Calculated properties

| compound | system | functional | remark | result |
|---|---|---|---|---|
| (100)-oriented HfF4 surface | ligand transfer F* + Si(CH3)3(NMe2) → NMe2* + SiF(CH3)3, which hands NMe2 to a top Hf atom (originally bonded to 6 F), surface unit cell of 1.52 nm² | r2SCAN+rVV10 | not checked against measurements | adsorption energy before reaction (negative if bound) -1.85 eV; reaction energy (from the separated reactants to the separated products) -0.37 eV; reaction energy (from the separated reactants to the adsorbed products, before desorption) -1.23 eV; desorption energy of the gaseous product 0.85 eV |
| sphalerite-type ZnS(110) carrying one H2S per surface Zn atom, one in three dissociated to SH and H | reaction S-H* + Si2Cl6 → S-Si(SiCl3)Cl2* + HCl (first ligand exchange; SiCl3 = trichlorosilyl), surface cell area 1.22 nm² | HSE06-D3(BJ)//r2SCAN+rVV10 | not checked against measurements; the reference surface relaxed to a lower form | adsorption energy before reaction (negative if bound) -0.63 eV; reaction energy (from the separated reactants to the separated products) -0.33 eV; reaction energy (from the separated reactants to the separated products, at the best site found) -0.50 eV; reaction energy (from the separated reactants to the adsorbed products, before desorption) -0.66 eV; desorption energy of the gaseous product 0.33 eV |